[r2SCAN meta-GGA] Si: silicon with 2 B added and 1 Si removed, structure 86a563: total energy change from the initial state = -0.91 eV